First-principles data

When randomly placed interstitial B atoms in RuAl [Pm-3m] (2.8 per 100 lattice sites) is calculated with LDA on PBEsol geometries, the g(E_F), electronic density of states per atom at the Fermi level is 0.72 states/(eV atom).
When P substituting for Si at the Σ3 (112)[1-10] symmetric tilt grain boundary in fluorite CoSi2 (2.89 solute atoms per nm²) is calculated with r2SCAN (remark: the solute's site lies off the boundary plane), the d_min(P-Co) is 2.15 Å, the d_min(P-Si) is 2.55 Å, the Bader partial charge on the P solute is -0.50 e and the grain boundary expansion relative to the clean boundary, measured along the boundary normal is -0.03 Å.
We ran ωB97M-V//ωB97X-D3(BJ) on the gas-phase protolysis MoH2(EtCp)2 + CH3OH → MoH2(CH3O)(EtCp) + EtCpH (EtCpH: 1-ethylcyclopentadiene) and found that its Eckart κ(T) for the highest transition state at T = 100 °C is 2.7, its Eckart κ(T) for the highest transition state at T = 200 °C is 1.9, its Eckart κ(T) for the highest transition state at T = 300 °C is 1.5 and its Eckart κ(T) for the highest transition state at T = 400 °C is 1.4.
We ran LDA on non-polar orthorhombic (Pbcn) HfO2 with Sc on 6.25% of the cation sites and V on 6.25% of the cation sites (stress-free, one quasi-random Hf28Sc2V2O64 cell) (remark: not checked against measurements) and found that its minimum pseudocubic lattice parameter is 4.854 Å, its median of the three pseudocubic lattice parameters is 5.112 Å and its longest cell edge in the pseudocubic setting is 5.620 Å.
We ran HSE06 on r²SCAN geometries on an O atom (bonded to 1 In and 2 Ga at 1.85 to 2.35 Å) in non-crystalline In–Ga–Zn oxide with [In]:[Ga]:[Zn] = 1:2:1 (pristine, quenched model 5) (remark: such values missed their lab check; a learned potential made the glass) and found that its ¹⁷O quadrupolar coupling constant C_Q is 6.18 MHz.
We ran HSE06 on r²SCAN geometries on an O atom (bonded to 3 In at 2.04 to 2.14 Å) in In-Ga-O in the amorphous phase (In:Ga at. ratio 1:1) (pristine, quenched model 5) (remark: such values missed their lab check; a learned potential made the glass) and found that its ¹⁷O quadrupolar coupling constant C_Q is 6.77 MHz.
When gaseous InCl2(PH3) (name: dichloro(phosphine)indium) is calculated with G0W0@ωB97X-D3(BJ)//ωB97X-D3(BJ) (remark: not checked against measurements), the vertical ionization energy from occupied level 13 (counted from the HOMO, degenerate levels as one) is 22.4 eV, the vertical ionization energy from occupied level 14 (counted from the HOMO, degenerate levels as one) is 23.3 eV, the vertical ionization energy from occupied level 15 (counted from the HOMO, degenerate levels as one) is 23.8 eV, the vertical ionization energy from occupied level 16 (counted from the HOMO, degenerate levels as one) is 24.9 eV, the vertical ionization energy from occupied level 17 (counted from the HOMO, degenerate levels as one) is 24.9 eV and the vertical ionization energy from occupied level 18 (counted from the HOMO, degenerate levels as one) is 25.1 eV.
When a substitutional Ga impurity at the Hf site adjacent to a substitutional N impurity at the O site in HfZrO₄ [#7] (polar orthorhombic phase, Hf and Zr in alternate (001) planes, charge -1, spin 1/2, on the O site with 2 Hf and 1 Zr at a mean 2.11 Å, about C1 symmetry, nucleus: Zr with 6 O at 2.02 to 2.31 Å and 1 N at 2.25 Å, 2.25 Å from the atom with the most spin) is calculated with DD-PBE0 on HSE06 geometries (remark: this charge is never the stable one; the isotropic part is numerically unsure by about 3 MHz; the isotropic part lacks core polarization), the isotropic ⁹¹Zr HFCC is 9.36 MHz.